DFT results

With r²SCAN+rVV10, we obtain for C<sub>10</sub>H<sub>6</sub>Ag<sub>2</sub>N<sub>10</sub>O<sub>6</sub> in No. 15 a stiffness matrix element C<sub>46</sub> of 0.4 GPa.

With r2SCAN meta-GGA, we obtain for SrPdGeN in No. 129 a stiffness matrix element C<sub>11</sub> of 138 GPa, a stiffness matrix element C<sub>12</sub> of 77.4 GPa, a stiffness matrix element C<sub>13</sub> of 70.9 GPa, a stiffness matrix element C<sub>33</sub> of 200 GPa, a stiffness matrix element C<sub>44</sub> of 42.1 GPa and a stiffness matrix element C<sub>66</sub> of 67.1 GPa.

Calculations on Ba2AuSi3 in Fmmm with r2SCAN meta-GGA yield a stiffness matrix element C<sub>11</sub> of 146 GPa, a stiffness matrix element C<sub>12</sub> of 27.9 GPa, a stiffness matrix element C<sub>13</sub> of 32.2 GPa, a stiffness matrix element C<sub>22</sub> of 103 GPa, a stiffness matrix element C<sub>23</sub> of 28.5 GPa and a stiffness matrix element C<sub>33</sub> of 145 GPa.

Calculations on Mg<sub>4</sub>Ni<sub>2</sub>Ga<sub>3</sub> in No. 12 with r2SCAN meta-GGA yield a stiffness matrix element C<sub>11</sub> of 107 GPa, a stiffness matrix element C<sub>12</sub> of 52.0 GPa, a stiffness matrix element C<sub>13</sub> of 40.7 GPa, a stiffness matrix element C<sub>22</sub> of 171 GPa, a stiffness matrix element C<sub>23</sub> of 53.6 GPa and a stiffness matrix element C<sub>33</sub> of 116 GPa.